DFT results

Measurements on HfSrO3 (Pm-3m) find a band gap of 6.1 eV (cubic perovskite). At the LAK level, cubic perovskite HfSrO3 shows a calculated band gap of 4.53 eV.